Computed values

Task: estimate the GGA-PBEsol result for a neutral native titanium interstitial (Ti_i) in Ti3InN2 (P6_3/mmc) (48-atom cell).
Answer: electronic density of states near the Fermi level (within about 0.4 eV) 0.531 states/eV per atom

Task: estimate the DFT-LDA result for the neutral calcium vacancy (V_Ca) in Ca4InSb (P4/mmm) (24-atom cell).
Answer: electronic density of states near the Fermi level (within about 0.4 eV) 0.552 states/eV per atom

Q: What does HLE17 give for YCoSi (P4/nmm)?
A: The electronic density of states near the Fermi level (within about 0.4 eV) is 0.945 states/eV per atom.

Q: What does M11-L give for the neutral germanium vacancy (V_Ge) (next to 6 Ni and 3 Ti) in TiNiGe (P31m) (27-atom cell)?
A: The electronic density of states near the Fermi level (within about 0.4 eV) is 0.762 states/eV per atom.

Q: What does r2SCAN+D3(BJ)-ATM give for a neutral Y vacancy (site 2 of 4) in Y4ScSe7 (Cm) (36-atom cell)?
A: The electronic density of states near the Fermi level (within about 0.4 eV) is 0.005 states/eV per atom.

Task: estimate the r²SCAN result for Sr2CuGa (R3m).
Answer: electronic density of states near the Fermi level (within about 0.4 eV) 0.749 states/eV per atom

Q: What does HSE give for the neutral zinc vacancy (V_Zn) (site 3 of 3) in LaZn4 (Cmcm) (30-atom cell)?
A: The electronic density of states near the Fermi level (within about 0.4 eV) is 0.509 states/eV per atom.

Task: estimate the r²SCAN result for VTaC2 (C2/m).
Answer: electronic density of states near the Fermi level (within about 0.4 eV) 0.433 states/eV per atom

Task: estimate the r²SCAN result for cobalt on the palladium site (Co_Pd) (site 2 of 4) in Pd9AgBi2 (P4/mmm) (1 in 18) (remark: doubtful).
Answer: electronic density of states near the Fermi level (within about 0.4 eV) 0.551 states/eV per atom

Q: What does r²SCAN give for ordered Sn0.6Ge0.1Si0.3 (R3m) (remark: doubtful)?
A: The electronic density of states near the Fermi level (within about 0.4 eV) is 0.116 states/eV per atom.

Q: What does GGA-PBEsol give for Na substituting for Co in CoPdO₂ delafossite (1 out of 7)?
A: The electronic density of states near the Fermi level (within about 0.4 eV) is 0.517 states/eV per atom, the spin polarisation in the vicinity of the Fermi level is -8.51 %, the net μ_spin per cell is 1.146 μB and the largest atomic spin magnetic moment is 0.116 μB.

Q: What does r2SCAN+D3(BJ)-ATM give for SrRh2B2N (I4/mmm)?
A: The electronic density of states near the Fermi level (within about 0.4 eV) is 0.250 states/eV per atom.